DFT results

Formula  Symmetry  System  Method  Result
KCdAuSe$_2$  Cmme  -  the Bethe-Salpeter equation (on r2SCAN's bands)  BSE binding energy of the lowest singlet exciton 0.183 eV; singlet–triplet exchange splitting of the lowest exciton 25.0 meV; energy of the first non-dark singlet exciton relative to the lowest singlet 139 meV; splitting between the lowest singlet and the lowest bright exciton 139 meV
Ca$_6$SnO$_8$  Fm$\bar{3}$m  -  the Bethe-Salpeter equation (on r2SCAN's bands)  BSE binding energy of the lowest singlet exciton 0.444 eV; singlet–triplet exchange splitting of the lowest exciton 120.5 meV; polarization-maximized oscillator strength of the lowest bright excitonic transition 1.75 per nm³; total oscillator strength of the first bright excitonic transition 1.75 per nm³; energy of the first non-dark singlet exciton relative to the lowest singlet 0.000 meV; splitting between the lowest singlet and the lowest bright exciton 0.000 meV
K$_2$ZnSi$_2$O$_6$  C222$_1$  -  the Bethe-Salpeter equation (on r2SCAN's bands)  BSE binding energy of the lowest singlet exciton 0.912 eV; singlet–triplet exchange splitting of the lowest exciton 255.5 meV; polarization-maximized oscillator strength of the lowest bright excitonic transition 1.468 per nm³; total oscillator strength of the first bright excitonic transition 0.49 per nm³; energy of the first non-dark singlet exciton relative to the lowest singlet 0.000 meV; splitting between the lowest singlet and the lowest bright exciton 0.000 meV
SmAlH$_6$  R$\bar{3}$m  -  the Bethe-Salpeter equation (on r2SCAN's bands)  BSE binding energy of the lowest singlet exciton 0.226 eV; polarization-maximized oscillator strength of the lowest bright excitonic transition 2.8 per nm³; total oscillator strength of the first bright excitonic transition 1.86 per nm³; energy of the first non-dark singlet exciton relative to the lowest singlet 35 meV; splitting between the lowest singlet and the lowest bright exciton 35 meV
SrAl$_2$Sb$_2$O$_7$  R32  -  the Bethe-Salpeter equation (on r2SCAN's bands)  BSE binding energy of the lowest singlet exciton 0.942 eV; singlet–triplet exchange splitting of the lowest exciton 684.2 meV; polarization-maximized oscillator strength of the lowest bright excitonic transition 7.92 per nm³; total oscillator strength of the first bright excitonic transition 5.28 per nm³; energy of the first non-dark singlet exciton relative to the lowest singlet 0.000 meV; splitting between the lowest singlet and the lowest bright exciton 0.000 meV
NaMgH3  Pnma  -  the Bethe-Salpeter equation (on r2SCAN's bands)  BSE binding energy of the lowest singlet exciton 0.588 eV; energy of the first non-dark singlet exciton relative to the lowest singlet 588 meV
Sr$_2$Si$_5$N$_8$  Pmn2$_1$  -  the Bethe-Salpeter equation (on r2SCAN's bands)  BSE binding energy of the lowest singlet exciton 0.523 eV; singlet–triplet exchange splitting of the lowest exciton 68.2 meV; polarization-maximized oscillator strength of the lowest bright excitonic transition 0.6 per nm³; total oscillator strength of the first bright excitonic transition 0.19 per nm³; energy of the first non-dark singlet exciton relative to the lowest singlet 0.000 meV; splitting between the lowest singlet and the lowest bright exciton 478 meV
ZnTiNb$_2$O$_8$  C2/c  gap: G0W0  the Bethe-Salpeter equation (on r2SCAN's bands)  BSE binding energy of the lowest singlet exciton 0.634 eV; splitting between the lowest singlet and the lowest bright exciton 85 meV; energy of the first non-dark singlet exciton relative to the lowest singlet 42 meV; total oscillator strength of the first bright excitonic transition 0.23 per nm³; polarization-maximized oscillator strength of the lowest bright excitonic transition 0.7 per nm³; singlet–triplet exchange splitting of the lowest exciton 72.8 meV
SnWO4  Pnna  -  the Bethe-Salpeter equation (on r2SCAN's bands)  BSE binding energy of the lowest singlet exciton 0.321 eV; singlet–triplet exchange splitting of the lowest exciton 26.5 meV; energy of the first non-dark singlet exciton relative to the lowest singlet 45 meV
Sn$_2$Si$_2$O$_7$  P$\bar{1}$  -  the Bethe-Salpeter equation (on r2SCAN's bands)  BSE binding energy of the lowest singlet exciton 0.747 eV; singlet–triplet exchange splitting of the lowest exciton 173.0 meV; energy of the first non-dark singlet exciton relative to the lowest singlet 87 meV
Na$_2$SnS$_2$  Pnma  -  the Bethe-Salpeter equation (on r2SCAN's bands)  BSE binding energy of the lowest singlet exciton 0.190 eV; singlet–triplet exchange splitting of the lowest exciton 61.5 meV; energy of the first non-dark singlet exciton relative to the lowest singlet 51 meV; splitting between the lowest singlet and the lowest bright exciton 51 meV
spinel zinc cobaltite  -  -  the Bethe-Salpeter equation (on r2SCAN's bands)  BSE binding energy of the lowest singlet exciton 0.907 eV; singlet–triplet exchange splitting of the lowest exciton 671.8 meV; polarization-maximized oscillator strength of the lowest bright excitonic transition 0.2 per nm³; total oscillator strength of the first bright excitonic transition 0.22 per nm³; energy of the first non-dark singlet exciton relative to the lowest singlet 684 meV; splitting between the lowest singlet and the lowest bright exciton 684 meV